Simulation summary

formula & space group & system & observed & functional & remark & result \\
\hline
tetragonal Bi$_{3}$NiRh$_{4}$Sr$_{2}$ & P$\bar{4}$m2, tetragonal & - & - & mBEEF & - & N(E) within ~0.2 eV of E$_{F}$ 0.586 states/eV per atom; spin polarization near E$_{F}$ -23.41 %; maximum atom-resolved spin moment 1.034 μB \\
cubic ScB$_{12}$ & - & at 6 GPa & ScB12 (UB12 type, Fm-3m) at ambient pressure: a = 7.402 Å (single crystal, single-crystal X-ray diffraction); ScB12 (cubic, Fm-3m) at ambient pressure: density = 2.836 g/cm³ (X-ray density) & r2SCAN & - & lattice parameter along the a axis 7.340 Å; mass per unit volume 2.934 g/cm³; average nearest-neighbor distance 1.755 Å; shortest Sc–neighbor distance in the first coordination shell 2.727 Å; longest center-to-vertex distance in the Sc coordination polyhedron 2.727 Å; volume change -2.527 % \\
AuBe5-type Ni$_{5}$U & - & +3% biaxial strain in the (111) plane & - & r2SCAN & - & lowest optical phonon frequency at Γ (imaginary shown as negative) 78.90 1/cm \\
TaZn & P4/nmm & - & - & PBEsol & - & lowest optical phonon frequency at Γ (imaginary shown as negative) 120.2 1/cm \\
trigonal HfInNaF$_{6}$ & P312, trigonal & +2% biaxial strain in the (10-10) plane & - & GLLB-SC & doubtful & CBM effective mass 1.26 m_e \\
monoclinic Cu$_{11}$Rh & C2/m, monoclinic & - & - & PBEsol & without LO-TO splitting & highest phonon wavenumber at q = 0 (without LO–TO splitting) 267 1/cm \\
rhombohedral Ag$_{3}$Co$_{4}$ & R$\bar{3}$m, rhombohedral & -1.5% uniaxial strain along [11-20] & - & PET-OMat-S (machine-learned potential) & - & E$_{strain}$ 1.593 meV per atom; uniaxial stress σ (positive in tension) -2.568 GPa \\
cubic Ru$_{3}$Cr & Pm$\bar{3}$m, cubic & on the lattice of CrCo3 & - & MS-PBEl & - & computed E$_{g}$ 0.00 eV \\
Au2C2N2SeS & Pm & - & - & HLE16 & doubtful & harmonic mean of the directional hole effective masses 1.430 m_e \\
tetragonal Al$_{4}$Cu$_{2}$PtCo & P4mm, tetragonal & - & - & PBEsol+DMFT & - & long-time d-shell moment in the paramagnet (maximum over sites) 0.295 μB; maximum equal-time d-shell moment 1.334 μB; quasiparticle mass enhancement 1.385 \\
tetragonal PdFeP & P4/nmm, tetragonal & - & - & PET-OMat-S (machine-learned potential) & without LO-TO splitting & highest phonon wavenumber at q = 0 (without LO–TO splitting) 418 1/cm \\
trigonal Mg$_{3}$SeTe$_{2}$ & P$\bar{3}$m1, trigonal & - & - & HSE06 & - & computed E$_{g}$ 1.16 eV \\
tetragonal PdMg$_{2}$H$_{4}$ & I4/mmm, tetragonal & - & - & SOGGA11 & without LO-TO splitting & highest phonon wavenumber at q = 0 (without LO–TO splitting) 1891 1/cm \\
hexagonal Co$_{6}$FeGe & P$\bar{6}$m2, hexagonal & - & - & PBEsol+SOC & - & total magnetic moment per atom 1.28 Bohr magnetons per atom \\
SrAcFeO4 & I4mm & spins up-up-down & - & r2SCAN & - & total magnetic moment per atom 0.24 Bohr magnetons per atom \\
monoclinic Ru$_{7}$ScZr & Cm, monoclinic & - & - & PBEsol & - & V/N 15.5 Å³ per atom \\
monoclinic CdSrBa$_{2}$Te$_{4}$ & P2/m, monoclinic & - & - & HSE06 & - & V/N 38.1 Å³ per atom \\
AuAg2Te2 & C2/m & -2.4% biaxial strain in the (010) plane & - & PBEsol & - & V/N 22.5 Å³ per atom \\
Mn3Si & Fm-3m & - & ordered moment = 0.2 μB (Heusler type, for Mn, Mn II site, approximate) & r2SCAN & - & c$_{12}$ 143.6 GPa; c$_{44}$ 150.2 GPa; maximum atom-resolved spin moment 3.117 μB; Poisson's ratio (Voigt–Reuss–Hill average) 0.326 \\
monoclinic Cu$_{3}$Ir & C2/m, monoclinic & +2% biaxial strain in the (001) plane & - & r2SCAN & - & computed E$_{g}$ 0.00 eV \\
Ti$_2$NbWC$_3$ & Cm & +2.4% biaxial strain in the (001) plane, other dimensions held & - & PBEsol & - & computed E$_{g}$ 0.00 eV \\
orthorhombic CuBa$_{2}$O$_{3}$ & Immm, orthorhombic & +2.4% biaxial strain in the (001) plane & - & r2SCAN & - & longest center-to-vertex distance in the O coordination polyhedron 2.107 Å; relative change in the (001) interplanar spacing -1.708 % \\
orthorhombic AuAgMg$_{2}$Se$_{4}$ & Cmmm, orthorhombic & - & - & PBEsol & - & V/N 23.3 Å³ per atom \\
rhombohedral Hg$_{7}$S$_{2}$Te$_{5}$ & R3m, rhombohedral & - & - & Stillinger-Weber (force field) & - & isotropic shear modulus μ (Hill approximation) 16.02 GPa; VRH Young's modulus 43.25 GPa; c$_{11}$ 71.63 GPa; c$_{12}$ 38.04 GPa; c$_{13}$ 34.69 GPa; c$_{33}$ 74.47 GPa \\